Q: What does ωB97M-V//ωB97X-D3(BJ) give for the gas-phase ion-pair formation e⁻ + SiH2(tBu) → SiH(tBu)⁺ + H⁻ + e⁻ (remark: not checked against measurements)?
A: The reaction threshold energy from thermochemistry at 0 K is 9.79 eV.

Task: estimate the PBEsol on r2SCAN geometries result for Ta-site Ru in Ta₄N₃ [I4/mmm] (chemically ordered alloy, lowest inequivalent site, X-rich limits defined by the pure elements or by vacancies becoming spontaneous, ignoring other phases) (remark: not checked against measurements).
Answer: defect formation energy of dissolved Ru, Ta-rich chemical potentials, bulk Ru reference 2.14 eV and defect formation energy of dissolved Ru, N-rich chemical potentials, bulk Ru reference 1.13 eV

Task: estimate the r2SCAN-D4//ωB97X-D3(BJ) result for gaseous W(CO)(PH3) (name: carbonyl(phosphine)tungsten) (remark: the singlet is spin-contaminated, so the true gap is probably about twice this).
Answer: electronic energy difference (singlet minus triplet) 0.20 eV

Task: estimate the rev-vdW-DF2 result for SiBr3N(CH3)2 adsorbed on Si-terminated NbSi2(10-12) (remark: this method missed its lab check on binding energies).
Answer: adsorption free energy in the harmonic approximation at 200 °C and 10 Pa 0.66 eV, adsorption free energy in the harmonic approximation at 300 °C and 10 Pa 0.94 eV and adsorption free energy in the harmonic approximation at 400 °C and 10 Pa 1.23 eV

Q: What does ωB97M-V without VV10//ωB97X-D3(BJ) give for gaseous MoCl5(SMe) (name: pentachloro(methanethiolato)molybdenum) (remark: spin-contaminated)?
A: The μ_tot is 3.34 D.

Task: estimate the r2SCAN+rVV10 result for substitutional Sr on the Pb site at the 180° domain wall lying in the (100) plane of tetragonal PbTiO₃ (a, b lattice-matched to SrTiO₃, defect charge 0 e, position (0, 0, 0) in fractions of the non-polar parent unit cell, 1 defect/65 Å² of domain wall, wall constrained to stay flat while moving) (remark: not checked against measurements).
Answer: E_a for the wall step through the defect, easier direction 0.249 eV, E_b (wall step through the defect, harder direction) 0.367 eV, maximum cumulative energy rise as the domain wall passes the defect, easier direction 0.442 eV, overall energy barrier for the domain wall to pass the defect, harder direction 0.448 eV and domain-wall motion barrier without the defect, for the same wall area 0.317 eV

Task: estimate the RPBE//rev-vdW-DF2 result for the (021) facet of ScSi [Cmcm] (outer planes as cut: Sc/Si/Si/Sc at depths of 0.0/1.1/1.6/2.8 Å, axes: 4.0 × 9.9 × 3.7 Å) (remark: not checked against measurements).
Answer: workfunction 2.3 eV

Task: estimate the harmonic transition-state theory on rev-vdW-DF2 result for the surface step MoF₅* + Si* ⟶ MoF₄* + SiF* on Mo₃Si(110) terminated by Si (remark: this method missed its lab check on barriers; the path may rise further; only an estimate, as no saddle converged).
Answer: log10 k_fwd (s⁻¹ per site, unit coverages) at 200 °C 3.9, log10 k_fwd (s⁻¹ per site, unit coverages) at 300 °C 5.4 and log10 k_fwd (s⁻¹ per site, unit coverages) at 400 °C 6.5

Task: estimate the r2SCAN+rVV10 result for the band of the bend of H bonded to Ge and Si (mixed with the bend of GeH bonded to two Si; the lower in wavenumber of 2 such; one mode per cell) at the reacting site after the step Cl* + H* → HCl(g) (with both atoms from the first of two neighbouring top atoms that aren't dimerised (SiH-Cl and GeH-H); each site atom also has an outer H) on Si(001)-(2×1):H surface (termination intact outside the sites involved) (2.4 nm² surface cell) (remark: the product may have lower forms).
Answer: assigned motion's contribution to the vibrational band 73 %

Task: estimate the PBEsol on HSE06 geometries result for an O vacancy with added 2 F (charge 0; 1.3 Å into the amorphous InGaZnO4 from the interface; nearest its centre are F at 1.1 Å, F at 1.3 Å and In at 2.3 Å) in a stack of amorphous InGaZnO₄ with an amorphous SiO₂ overlayer (remark: atoms' shifts narrowly missed their lab check; one small model of the interface).
Answer: defect-induced In 3d XPS binding energy shift in the initial-state approximation for the one atom of the lower-valued of 2 types located 2.3 Å from the center of the defect 0.20 eV, initial-state contribution to the defect-induced In 3d binding-energy shift ΔE_B of an individual atom 2.3 Å from the defect center (algebraically higher of 2 distinct shifts at that distance) 0.27 eV, initial-state contribution to the defect-induced In 3d binding-energy shift of an atom 2.6 Å from the defect's center 0.16 eV, initial-state contribution to the defect-induced O 1s binding-energy shift of an atom 2.7 Å from the defect's center 0.36 eV, defect-induced O 1s XPS binding energy shift in the initial-state approximation for the one atom of the lower-valued of 2 types located 2.9 Å from the center of the defect 0.04 eV and initial-state contribution to the defect-induced O 1s binding-energy shift ΔE_B of an individual atom 2.9 Å from the defect center (algebraically higher of 2 distinct shifts at that distance) 0.16 eV

Q: What does HSE06-D3(BJ)//r2SCAN+rVV10 give for the reaction Hf(CH3COO)3* + CH3COOH(g) → Hf(CH3COO)4* + H* (on O) at a top Hf atom (originally bonded to 5 O) on bare amorphous HfO2 (1.19 nm² cell) (remark: not checked against measurements; a state may be metastable; crowded by its periodic images; one patch of a glass that a learned potential made)?
A: The energy of reaction for ligand uptake is -1.20 eV.

Task: estimate the DFT-r2SCAN result for a calcium–fluorine divacancy in cubic CaF₂ (in the q = -1 charge state).
Answer: F Bader charge (one atom, 2.3 Å from the defect center) -0.83 e, average partial charge from Bader analysis of 2 fluorine atoms 2.4 Å away from the defect center -0.83 e, average partial charge from Bader analysis of 3 calcium atoms 3.1 Å away from the defect center 1.67 e, average partial charge from Bader analysis of 3 fluorine atoms 3.2 Å away from the defect center -0.83 e, average partial charge from Bader analysis of 3 fluorine atoms 3.3 Å away from the defect center -0.85 e and F Bader charge (one atom, 3.8 Å from the defect center) -0.83 e

Q: What does DFT-r2SCAN give for an extra Ru atom in amorphous Zr2Al2O7 (charge +2, mean over cells' lowest sites) (remark: a learned potential made the glass)?
A: The q_Bader(Ru) is 1.05 e and the N↑ − N↓ is 0 μ_B.

Q: What does r2SCAN on HSE06 geometries give for Fe on Ga's site next to a vacancy of N in wurtzite GaN [P63mc] (charge +3, spin 5/2, about C3v symmetry, nucleus: Ga with 4 N at 1.91 to 2.00 Å and 1 Fe at 2.71 Å, 2.71 Å from the atom with the most spin, mean of 3 alike)?
A: The ∫(ρ↑ − ρ↓) dV over the atom's Voronoi cell is 0.004 electrons.

Q: What does r2SCAN-D4//ωB97X-D3(BJ) give for the gas-phase dissociative electron attachment e⁻ + NiCl2(OMe2) → NiCl(OMe2)⁻ (as loosely held pieces) + Cl (remark: not checked against measurements; a ground state's spin is unsure)?
A: The reaction threshold energy from thermochemistry at 0 K is 3.24 eV.

Task: estimate the r2SCAN+rVV10 result for a 2-atom Ir cluster on bare Si0.5Ge0.5(100), with buckled dimers (p(2×2)) (energetically lowest form found, including reactive binding to the surface) (remark: may include a change of the surface itself; an atom lies within the surface; it reacts with the surface, and a lower structure may well be missing).
Answer: minimum Ir–Ir distance within the cluster 2.83 Å, shortest bond length to surface Si 2.27 Å, Bader charge transfer from the cluster to the support (positive when the cluster loses electrons) -3.31 e, cluster net spin magnetic moment from Hirshfeld analysis 0.0 μ_B and energy to detach the cluster from the support with its shape held frozen (positive if bound) 11.23 eV

Q: What does r2SCAN+rVV10 give for MoCl5 adsorbed on a full inhibitor layer of 1,2-ethanedithiol (bound by ethanedithiol → C2H4* + 2 S* + H2; 2.0 per nm²) on clean tungsten (110) surface (surface cell area 1.48 nm²) (remark: not checked against measurements)?
A: The E_ads of the molecule (negative = bound) is -1.38 eV.

Q: What does ωB97M(2)//PBE0-D3(BJ) give for the gas-phase reaction MoCl4(PMe3)2 → MoCl3(PMe3)2 + Cl?
A: The bond-breaking enthalpy at 298 K is 320.4 kJ mol⁻¹.

Task: estimate the r2SCAN+rVV10 result for the reaction Ru(dmbd)(CO)3 → Ru(CO)3* + dmbd* (Ru(dmbd)(CO)3 = tricarbonyl(2,3-dimethylbutadiene)ruthenium) at a full inhibitor layer of ethanol (bound by EtOH → C2H5O* + ½ H2; 4.7 per nm²), less one molecule per cell, on clean copper (111) surface (surface cell area 1.48 nm²) (remark: not checked against measurements; the inhibitors move aside, over an unknown barrier).
Answer: energy change of reaction from isolated reactants to adsorbed products -0.93 eV

Q: What does DFT-r2SCAN give for an In atom (neighbours O at 2.13, 2.19, 2.20, 2.23 and 2.26 Å; H at 1.92 Å; nearest metal In at 3.22 Å; 1.92 Å from the defect) at an O vacancy holding one H (charge +1; as H on metal; the missing O was bonded to 2 In, 1 Ga and 1 Zn; nearest metals In at 2.1 Å, Zn at 2.2 Å, In at 2.2 Å, Ga at 2.4 Å and In at 3.6 Å) in non-crystalline In–Ga–Zn oxide with [In]:[Ga]:[Zn] = 10:1:1 (remark: not checked against measurements; a learned potential made the glass; without the cell's charged background, about 0.2 eV higher per unit of positive charge; with the core hole its sign may differ)?
A: The initial-state In 1s binding energy relative to the average for indium in the defect-free film is 0.48 eV and the change in the atom's initial-state In 1s binding energy on introducing the defect is 0.30 eV.

Task: estimate the HSE06 on r2SCAN geometries result for an O atom (bonded to 1 Ga and 2 Zn at 1.79 to 1.93 Å) in amorphous InGaZnO4 (defect-free, quenched sample 5) (remark: such values missed their lab check; a learned potential made the glass).
Answer: electric quadrupole coupling constant C_Q of the O-17 nucleus 4.22 MHz

Q: What does B2GP-PLYP-D3(BJ)//ωB97X-D3(BJ) give for the gas-phase dissociative electron attachment e⁻ + MoCl3(NEtMe) → MoCl2(NEtMe) + Cl⁻ (remark: not checked against measurements)?
A: The reaction threshold energy from thermochemistry at 0 K is 0.03 eV.

Q: What does transition-state theory on HSE06-D3(BJ)//r2SCAN+rVV10 with a ωB97M-V cluster correction give for the reaction SiH4(g) + Cl* → H* + SiH3Cl(g) (exchange with a surface group; the two bonds swap partners) at a surface Ge atom on Ge(111) surface covered with adsorbed chlorine (1.25 nm² supercell) (remark: not checked against measurements)?
A: The decadic logarithm of the rate per available site in 1/s, from the gas phase over the barrier, at 1 Torr and 300 °C is -13.4, the decadic logarithm of the rate per available site in 1/s, from the gas phase over the barrier, at 1 Torr and 400 °C is -10.9 and the decadic logarithm of the rate per available site in 1/s, from the gas phase over the barrier, at 1 Torr and 500 °C is -9.1.

Q: What does B2GP-PLYP-D3(BJ)//ωB97X-D3(BJ) give for the reaction GaClI(g) → GaCl(g) + I(g) (remark: not checked against measurements)?
A: The bond dissociation energy at 0 K is 0.95 eV.

Task: estimate the r2SCAN+rVV10 result for SiMe2(NMe2)2 adsorbed on bare Ti(0001) (undissociated, 0.84 molecules/nm²) (remark: this method missed its lab check; the slab's magnetism is unchecked; the slab's magnetism is probably much exaggerated; at best metastable, as a reacted form is lower in r2SCAN+rVV10).
Answer: binding energy to the surface (negative if bound) -1.28 eV

Q: What does r2SCAN+rVV10 give for one Ar atom in Nb₂O₅ in the amorphous state (at the bottleneck of one simulation cell, within a ring of 7 Nb and 7 O, centered 1.84 Å from the nearest atom of the unperturbed glass, shortest contact Ar···O 2.46 Å) (remark: not checked against measurements; a learned potential made the glass; bonds of the glass change)?
A: The permeation barrier (highest point on the lowest-barrier path through the glass, relative to the free gas) is 2.38 eV, the energy barrier for diffusion along the easiest path through the glass (highest point minus lowest-energy site) is 2.17 eV and the ZPE correction to the permeation barrier is 0.03 eV.

Task: estimate the r2SCAN+rVV10 result for the reaction OH* → O* + H* (ligand's decomposition on a metal; following H2O → OH* + H) on bare Mo(110) (1.12 nm² cell).
Answer: ZPE correction to the barrier -0.18 eV and zero-point energy correction to the reaction energy -0.11 eV

Q: What does one-shot HSE06 on r2SCAN+rVV10 orbitals and geometries give for a freestanding HfO₂ membrane with (101) faces and 6 cation layers, derived from the tetragonal P42/nmc polymorph (orientation given for a 3.6 × 3.6 × 5.2 Å bulk cell, uncapped, calcium doping in the outermost cation plane, 1 Ca in place of Hf with 1 oxygen vacancy per 45 Å² cell) (remark: the same calculation in r2SCAN+rVV10 missed its lab check; includes the doped film's leaving its phase; the doped film is only metastable with the dopants in the middle)?
A: The segregation energy from the film's middle (negative if favorable) is -2.513 eV per Ca.

Task: estimate the DFT-r2SCAN result for interstitial H (charge 0; as H on metal; nearest metals Zn at 1.7 Å, In at 2.4 Å, Zn at 2.8 Å, In at 2.9 Å and Zn at 3.1 Å) in amorphous In-Zn-O with In:Zn = 1:2 (remark: not checked against measurements; a learned potential made the glass; the structure isn't a minimum in HSE06; this form is never the stable one in HSE06).
Answer: In, Ga and H hyperfine-induced ESR width (SD of the full spectrum about its centre) 18.6 mT, RMS field spread σ_B of the whole In, Ga and H EPR hyperfine pattern about its center of gravity (largest single-nucleus contribution excluded) 13.3 mT and PR_spin (fraction of cell, ≈160 atoms) 0.048

Q: What does rev-vdW-DF2 give for substitutional P on the S site in freestanding 1T-ZrS₂ monolayer (remark: a carrier spreads over the cell; not checked against measurements)?
A: The formation energy when neutral (from black P and α-S) is 2.84 eV.

Task: estimate the scalar-relativistic r2SCAN result for the chlorine–thallium neutral-atom pair in isolation (lowest state identified, negative values mean the thallium end is negative).
Answer: dipole moment at R = 2.2 Å 2.23 D

Q: What does scalar-relativistic r2SCAN give for the aluminum–cesium neutral-atom pair in isolation (lowest electronic state found, unrestricted calculation)?
A: The net number of unpaired spins at a separation of 0.6 Å is 2, the net number of unpaired spins at a separation of 0.7 Å is 2, the net number of unpaired spins at a separation of 0.8 Å is 4, the net number of unpaired spins at a separation of 0.9 Å is 4, the net number of unpaired spins at a separation of 1 Å is 4 and the net number of unpaired spins at a separation of 1.1 Å is 2.